First-principles data

mBEEF run on hexagonal Hf4AlC2Sb in No. 187, Bi-on-Sb substitution, substitution level 1/4 (remark: doubtful: it includes the strain energy of another functional's geometry) finished: substitution energy = 0.7 eV
rMS-RPBEl run on tetragonal Ba2AuAg3Sn4 in No. 115, Pd-on-Au substitution, substitution level 1/4 (remark: doubtful: it includes the strain energy of another functional's geometry) finished: substitution energy = -0.2 eV
DFT-LDA run on rhombohedral Ti3Ni4 in No. 148, Pb-on-Ti substitution, substitution level 1/12 (remark: doubtful: it includes the strain energy of another functional's geometry) finished: substitution energy = 1.0 eV
r2SCAN meta-GGA run on AuCu I, Ge-on-Au substitution, substitution level 1/16 finished: substitution energy = 0.5 eV
HSE06 hybrid DFT run on orthorhombic Mg2Zn5O7 in No. 44, Al-on-Zn substitution (site 1 of 3), substitution level 1/10 (remark: doubtful: it includes the strain energy of another functional's geometry) finished: substitution energy = -2.4 eV
HSE06 hybrid DFT run on rhombohedral MgZn6Te7 in No. 160, Ga-on-Zn substitution (site 5 of 6), substitution level 1/18 (remark: doubtful: it includes the strain energy of another functional's geometry) finished: substitution energy = 1.5 eV
mBEEF run on triclinic Mo3VS3Te5 in No. 1, Bi-on-Mo substitution (site 1 of 3), substitution level 1/6 (remark: doubtful: it includes the strain energy of another functional's geometry) finished: substitution energy = 4.1 eV
GGA-PBEsol run on tetragonal Ru2RhAl3 in No. 123, Ag-on-Rh substitution, substitution level 1/4 finished: substitution energy = 1.6 eV
r2SCAN meta-GGA run on hexagonal VW5N6 in No. 187, O-on-N substitution (site 1 of 3), substitution level 1/24 finished: substitution energy = -0.4 eV
GGA-PBEsol run on Rb3K2CuSb2 in R-3m, Ba substituting for Rb (next to 3 Cu, 4 K, 4 Rb and 3 Sb), 1 in 12 (remark: doubtful) finished: substitution energy = 0.2 eV
r2SCAN meta-GGA run on hexagonal Ca5Ir3O12 in No. 189, Pb-on-Ir substitution, substitution level 1/6 (remark: doubtful) finished: substitution energy = 0.2 eV
optPBE-vdW run on MgIrGe in P4/nmm, Mn substituting for Ir, 1 in 8 (remark: doubtful: it includes the strain energy of another functional's geometry) finished: substitution energy = 0.6 eV